formula  case  theory  remark  ΔE_removal at the most favorable site found, with any ligands drawn from the surface [eV]
Ag(100) surface carrying 9.0 adsorbed oxygen atoms per nm², with no termination before adsorption  removal of one surface atom as AgO(g), A = 1.33 nm² per surface cell  RPBE//r2SCAN+rVV10  not checked against measurements; a rebuilt layer, which a real surface needn't reach; an upper bound  3.20
α-quartz SiO2(0001) with 9.7 F per nm², after adsorbing 1.4 HF per nm²  removal of one surface atom as SiF4(g), 1.44 nm² cell  RPBE//r2SCAN+rVV10  not checked against measurements; a rebuilt layer, which a real surface needn't reach; an upper bound  1.14